Computed values

HSE06 on r²SCAN geometries run on silicon [#227], Au on an interstitial site at the Shockley partial with a 30° angle between Burgers vector and dislocation line, Burgers vector 1/6⟨112⟩, line along ⟨110⟩, glide plane (111), core structure: glide set, with its core atoms paired along the line, one defect per 15.4 Å of line (remark: the same calculation in r2SCAN missed its lab check) finished: segregation energy to the dislocation for charge state +1, sign chosen so that positive means attraction = 1.44 eV, segregation energy to the dislocation for charge state 0, sign chosen so that positive means attraction = 1.84 eV, segregation energy to the dislocation for charge state -1, sign chosen so that positive means attraction = 1.88 eV
HSE06 on r²SCAN geometries run on gallium arsenide [#216], substitutional Fe on the Ga site at the As-core undissociated 60° dislocation, Burgers vector 1/2⟨110⟩, line along ⟨110⟩, glide plane (111), core structure: glide set, with a 5/7 ring and a single period, one defect per 16.0 Å of line (remark: the same calculation in r2SCAN missed its lab check in Si; includes the potential of a charged line, which depends on the cell) finished: defect–dislocation interaction energy, attraction counted as positive, Fermi energy 0.17 eV above the valence band edge = 1.13 eV, defect–dislocation interaction energy, attraction counted as positive, Fermi energy 1.08 eV above the valence band edge = 0.42 eV
r2SCAN run on silicon carbide [#186], Nb dopant on the Si sublattice at the C core of the 30° Shockley partial on the basal plane, 4H polytype, Burgers vector 1/3⟨1-100⟩, line along ⟨11-20⟩, glide plane (0001), core structure: glide set, with its core atoms paired along the line, one defect per 12.3 Å of line (remark: this method missed its lab check in Si; the core shifts or is rebuilt, so it depends on the defects' spacing) finished: defect–dislocation interaction energy, attraction counted as positive, Fermi energy 0.44 eV above the valence band edge = 0.80 eV, defect–dislocation interaction energy, attraction counted as positive, Fermi energy 1.85 eV above the valence band edge = 2.45 eV